hybrid DFT (HSE06) run on diamond cubic silicon in Fd-3m, No. 227, point defect Mo(Si) (remark: less sure for a partly filled d or f shell; a charge may not be stable) finished: transition level above valence band (0/-1) = 1.10 eV, transition level below conduction band (0/-1) = 0.04 eV [expt.: Si (Fd-3m): defect level above the valence band = 0.3 eV (for Mo, acceptor)]
DFT (r2SCAN) run on the Si adatom on Si/Zr-terminated CrB-type ZrSi(001), ideal cut (remark: this method missed its lab check on pure metals' adatoms; this ideal face wouldn't be stable in equilibrium) finished: migration barrier (along [100]) = 1.24 eV, migration barrier (across [100]) = 2.13 eV